According to r²SCAN ΔSCF on r²SCAN+rVV10 geometries, a surface Ti atom (bonded to H and 5 N; 0.1 Å below the adsorbate-free surface's top heavy atom; one of 2 alike) beside intact adsorbed SiH3(NiPr2) on bare TiN (100) substrate (coverage 0.86 per nm²) (remark: its lab check passed, but had no case like this) has a Ti 2p3/2 relative binding energy (substrate line set to zero) of 0.06 eV, a Ti 2p3/2 BE shift from the substrate line (initial-state part only) of 0.12 eV and a final-state contribution to the Ti 2p3/2 core-level shift relative to the substrate peak of -0.06 eV.
According to PBEsol ΔSCF on r²SCAN+rVV10 geometries, a surface Ti atom (bonded to 8 Si, and to Cl of the adsorbate; 0.1 Å above the adsorbate-free surface's top heavy atom) beside intact adsorbed AlMe2Cl on clean C54 TiSi2(001) surface (coverage 0.64 per nm²) (remark: its lab check passed, but had no case like this; the thin slab distorts; the surface is metastable, as it has a lower form; at best metastable, as a reacted form is lower) has a Ti 2p3/2 relative binding energy (substrate line set to zero) of 0.68 eV.